Simulation summary

MgCd4STe4 in I-4m2, on the lattice of MgHg4STe4; HSE06; calculated minimum direct energy gap: 1.810 eV
C10H6Cl2AuI4N2 in P-1, -3% biaxial strain in the (001) plane, other dimensions held; HSE06+D3(BJ); calculated E_gap: 0.0 eV
CoPd₄ in I4/m, spins alternating (001) planes; r²SCAN; calculated E_gap: 0.0 eV
Ti3Al in P63/mmc, +1% biaxial strain in the (11-20) plane, other dimensions held; r2SCAN+D3(BJ)-ATM; strain-induced change in total energy: 2.930 meV/atom; average in-plane normal stress (+ tensile, − compressive): 2.840 GPa
Rb₄NiO₄ in C2/m; PBEsol; calculated E_gap: 0.0 eV
Pb₂FeTaO₆ in P4/mmm, -3.6% biaxial strain in the (110) plane, other dimensions held; OFR2 (remark: not the ground state); net magnetization: 0.3 μB per atom
CaCdMn₈As₄ in P2/m; MACE-MPA-0 (machine-learned potential) (remark: doubtful: it relaxed to a cell whose proportions differ from the given one's by over 8%); volume per atom: 16 Å³ per atom
AlB₇P₆As₂ in P3m1; MACE-MPA-0 (machine-learned potential); lowest q = 0 optical phonon frequency ν_opt (minus sign if imaginary): 44.03 1/cm
Cu4Sb4Se3STe4 in Pm, -3% biaxial strain in the (001) plane; rev-vdW-DF2; electron effective mass: 0.14 m0
Y₆In₃O₂ in I4/mmm; PBEsol; incompressibility: 72 GPa
La₂Ni₄GeSb₃ in P4̄m2; PBEsol; formation energy: -0.7 eV/atom
CoNiPt₂ in P1̄; HSE06; formation energy: -0.4 eV/atom